First-principles data

r²SCAN-D4//ωB97X-D3(BJ) predicts that the gas-phase dissociative electron attachment e⁻ + ZrCpH → ZrH⁻ + Cp (remark: not checked against measurements) has a thermochemical threshold E_th(0 K) of 3.85 eV.

transition-state theory on HSE06-D3(BJ)//r²SCAN+rVV10 predicts that the reaction O-H* + SiMe3Cl → O-SiMe2Cl* + CH4 (first ligand exchange) on hydroxylated α-cristobalite SiO2(101) with 4.9 single silanols per nm² (in-plane supercell area 1.63 nm²) (remark: r2SCAN+rVV10 missed its lab check on barriers; a lower path may exist; other bonds change too) has a log10 of the gas-surface reaction rate in s⁻¹ per free site at a reactant gas pressure of 1 Torr and 100 °C of -17.2, a log10 of the gas-surface reaction rate in s⁻¹ per free site at a reactant gas pressure of 1 Torr and 200 °C of -13.5, a log10 of the gas-surface reaction rate in s⁻¹ per free site at a reactant gas pressure of 1 Torr and 300 °C of -11.1, a log10 of the gas-surface reaction rate in s⁻¹ per free site at a reactant gas pressure of 1 Torr and 400 °C of -9.3, a common logarithm of the rate constant in s⁻¹ for the adsorbed reactant to cross the barrier at 100 °C of -13.1 and a common logarithm of the rate constant in s⁻¹ for the adsorbed reactant to cross the barrier at 200 °C of -7.8.